First-principles data

Crystal; Space group; Case; Theory; Remark; Result
ordered In0.5Al0.5P0.5Sb0.5; R3m; -; PBEsol; -; theoretical gap between the highest occupied and lowest unoccupied levels 0.136 eV
Ge3Si4; P1; Va(Si)⁰ (site 2 of 8), calculated in a cell of 28 atoms; PBE; -; theoretical gap between the highest occupied and lowest unoccupied levels 0.000 eV
rock-salt PbSe; -; Se(Pb)⁰, calculated in a cell of 32 atoms; HSEsol; -; "theoretical gap between the highest occupied and lowest unoccupied levels 0.000 eV; total magnetic moment per cell 2 Bohr magnetons; max. atomic spin moment m_s 0.825 Bohr magnetons"
C; -; P substituting for C in a sheet, 1 in 32; HSE06; -; "theoretical gap between the highest occupied and lowest unoccupied levels 0.779 eV; total magnetic moment per cell 1 Bohr magnetons; max. atomic spin moment m_s 0.109 Bohr magnetons"
MgV2O6; C2/m; Mg(V)⁰, calculated in a cell of 27 atoms; LDA; -; theoretical gap between the highest occupied and lowest unoccupied levels 0.839 eV
Y3Sc2Al2N7; R3m; C(N) (site 2 of 7), 1 out of 21; r2SCAN; -; theoretical gap between the highest occupied and lowest unoccupied levels 0.000 eV
KH2N; P21/m; Va(H)⁰, calculated in a cell of 32 atoms; PBEsol; -; theoretical gap between the highest occupied and lowest unoccupied levels 0.377 eV
K2PdCl4; P4/mmm; +0.75% biaxial strain in the (001) plane; HSE06; -; theoretical gap between the highest occupied and lowest unoccupied levels 3.146 eV
BiTe; P-3m1; -; r2SCAN+D3(BJ); -; theoretical gap between the highest occupied and lowest unoccupied levels 0.138 eV
zinc-blende InSb; -; Va(Sb)⁰, calculated in a cell of 32 atoms; PBE+D2; -; theoretical gap between the highest occupied and lowest unoccupied levels 0.000 eV
Al4PAs2Sb; Pmm2; neutral P vacancy, 32-atom cell; PBEsol; -; theoretical gap between the highest occupied and lowest unoccupied levels 0.000 eV
ordered In0.75Al0.25N; P3m1; Pb(In) (site 1 of 3), 1 out of 12; SCAN; -; theoretical gap between the highest occupied and lowest unoccupied levels 0.000 eV
Sn3Ge4Si3; Cm; Al substituting for Si (site 2 of 3), 1 in 9; LDA; -; theoretical gap between the highest occupied and lowest unoccupied levels 0.000 eV
Ga4As3Sb; R3m; Sn substituting for Ga (site 2 of 4), 25% Sn; PBE; -; theoretical gap between the highest occupied and lowest unoccupied levels 0.000 eV
ordered Sn0.375Si0.125Ge0.5; Cm; Va(Ge)⁰ (next to 3 Ge and 1 Si), biaxially strained by -0.5% in the (11-20) plane (ordered-cell indices), supercell of 32 atoms; PBE; -; theoretical gap between the highest occupied and lowest unoccupied levels 0.000 eV
CuAlCr4S8; I-4m2; Mn(Cr), 1 out of 8; PBE; -; theoretical gap between the highest occupied and lowest unoccupied levels 0.000 eV
WCrS2Se2; P3m1; -; rSCAN; -; theoretical gap between the highest occupied and lowest unoccupied levels 0.107 eV
ordered W0.25Mo0.75SeTe; P3m1; Va(Te)⁰ (site 3 of 4), calculated in a cell of 36 atoms; LDA; -; theoretical gap between the highest occupied and lowest unoccupied levels 0.107 eV
Sb2SSeTe; P-1; P substituting for S, 1 in 6; PW91; -; theoretical gap between the highest occupied and lowest unoccupied levels 0.000 eV
SrAuAs; Cmcm; Sn(As), +3% biaxial strain in the (10-10) plane (indexed on the ordered cell), 1 in 8; r2SCAN+D3(BJ); -; theoretical gap between the highest occupied and lowest unoccupied levels 0.000 eV
ordered W0.5Mo0.5S2; P-6m2; Fe(Mo), 1 out of 4; HSE06; -; "theoretical gap between the highest occupied and lowest unoccupied levels 0.201 eV; max. atomic spin moment m_s 2.981 Bohr magnetons"
MgCd3Zn2S6; P3m1; Li substituting for Cd (site 2 of 3), 1 in 9; r2SCAN0; -; theoretical gap between the highest occupied and lowest unoccupied levels 0.000 eV
alpha-CdSO4; Pmn21; Cu substituting for Cd, 1 in 4; r2SCANh; -; "theoretical gap between the highest occupied and lowest unoccupied levels 2.351 eV; total magnetic moment per cell 1 Bohr magnetons; max. atomic spin moment m_s 0.770 Bohr magnetons"
ordered PbSe0.2Te0.8; I4/mmm; Va(Te)⁰ (site 1 of 2), calculated in a cell of 30 atoms; PBEsol0; doubtful: the moment doesn't fit the electron count, so bands are partly filled on this k-mesh; "theoretical gap between the highest occupied and lowest unoccupied levels 0.000 eV; total magnetic moment per cell 0.750 Bohr magnetons; max. atomic spin moment m_s 0.084 Bohr magnetons"
ordered WS0.75Se1.25; Pm; Va(W)⁰ (site 2 of 4), calculated in a cell of 24 atoms; PBE+D3(BJ); -; theoretical gap between the highest occupied and lowest unoccupied levels 0.000 eV
RuAl2; Fddd; -; SCAN; -; theoretical gap between the highest occupied and lowest unoccupied levels 0.097 eV
ordered Ga0.5Al0.5As0.5Sb0.5; Pmm2; -; LDA; -; theoretical gap between the highest occupied and lowest unoccupied levels 0.063 eV
ordered MoS0.5Se0.5Te; Cm; Va(S)⁰ (site 2 of 2), calculated in a cell of 24 atoms; r2SCAN; -; theoretical gap between the highest occupied and lowest unoccupied levels 0.187 eV
ordered W0.5Mo0.5SSe; R3m; Sb(S) (next to 3 W), 1 out of 8; LDA; -; theoretical gap between the highest occupied and lowest unoccupied levels 0.000 eV
Ga5AlAs4Sb2; P1; -; r2SCAN+rVV10; -; theoretical gap between the highest occupied and lowest unoccupied levels 0.165 eV
ordered Hg0.5Zn0.5S; P3m1; Cl(S) (site 1 of 6), 1 out of 18; LDA; -; theoretical gap between the highest occupied and lowest unoccupied levels 0.000 eV
ordered HgSe0.75Te0.25; P3m1; Ag(Hg) (site 1 of 4), 1 out of 16; PBEsol0; -; theoretical gap between the highest occupied and lowest unoccupied levels 0.000 eV